First-principles data

Q: What does HSE06 ΔSCF on r2SCAN geometries give for a F atom occupying an O lattice site neighboring a vacancy on the Ge sublattice (FO–VGe) in alpha-quartz GeO2 (charge -3, atom: O with 2 Ge at 1.75 to 1.90 Å, part of the defect) (remark: such values missed their lab check; an unsure alignment)?
A: The ΔBE(O 1s) vs. defect-free bulk is -2.93 eV.

Q: What does HSE06 ΔSCF give for an O atom (bonded to 3 Al at 1.76 to 2.04 Å; 1.7 Å from the defect's centre; 3.5 Å into the amorphous Al2O3 from the interface) at an O vacancy (charge +2; 1.9 Å into the amorphous Al2O3 from the interface) in a stack of amorphous Al2O3 on (-201) β-Ga2O3 (remark: atoms' shifts narrowly missed their lab check; one small model of the interface; the glass has partly ordered; includes this model's interface dipole)?
A: The core-level O 1s binding-energy shift relative to the mean line inside the β-Ga2O3 without the defect is 1.03 eV.

Q: What does PBEsol ΔSCF on r2SCAN geometries give for an added O atom (bonded to 4 Ti at 1.90 to 2.01 Å; 2.6 Å into the electrode from the electrode's outer plane that the polarization points towards) at interstitial O (2.6 Å into the electrode from the electrode's outer plane that the polarization points towards) in a stack of TiN(111)/orthorhombic Hf0.5Zr0.5O2/TiN(111) stack (remark: atoms' shifts narrowly missed their lab check; one small model of the interface; a lower structure may be missing; the stack's own moments are left out; the shift's zero is unsure by a few tenths of an eV; includes this model's interface dipole)?
A: The ΔBE O 1s vs. the mean reference line at 3 to 5.5 Å from the metal in pristine o-Hf0.5Zr0.5O2 is -1.09 eV, the initial-state part of the O 1s shift (relative to the mean line 3 to 5.5 Å from the metal in the orthorhombic Hf0.5Zr0.5O2 without the defect) is -0.48 eV and the final-state (screening) part of the O 1s shift (relative to the mean line 3 to 5.5 Å from the metal in the orthorhombic Hf0.5Zr0.5O2 without the defect) is -0.61 eV.

Q: What does LAK ΔSCF on r2SCAN geometries give for an O atom (neighbours Zn at 1.88 Å (which has 4 O), Zn at 2.01 Å (4 O), In at 2.17 Å (4 O), In at 2.38 Å (4 O); 2.62 Å from the defect) at an O vacancy holding one H (charge -1; as H on metal; the missing O was bonded to 1 In, 1 Ga and 2 Zn; nearest metals Ga at 1.9 Å, Zn at 2.1 Å, In at 2.4 Å, Zn at 2.6 Å and In at 3.3 Å) in amorphous multicomponent oxide with In, Ga and Zn cations in a mole ratio of 1:1:4 (remark: not checked against measurements; a learned potential made the glass; it may ionize in a larger cell; metals trap two of the electrons, and in HSE06 such forms are almost never as stable as charge +1; without the cell's charged background, about 0.2 eV higher per unit of positive charge)?
A: The oxygen 1s core-level binding energy minus its mean value in the film without defects is -0.64 eV.